Compound; Space group; System; Functional; Remark; Result
Hf2GaN; P63/mmc; dilute Au solute; DFT (r2SCAN); -; "enthalpy of dissolution per Au atom -0.32 eV; solution enthalpy ΔH_sol of Au at the solid solubility limit 0.31 eV; V(cell with one Au solute) − V(pristine cell) 3.0 Å3"
TiNiIr2; P4/mmm; (101) surface plane, ISPIN = 1; DFT (r2SCAN); -; γ_surf 2.90 J m⁻²
LiMoO3; Cc; -; r2SCAN+U; -; average volume per atom 10.2 Å³/atom
Ti6PtSn; Pm-3; -; DFT (r2SCAN); the magnetic order is undecided; magnetization M 0.06 μ_B/atom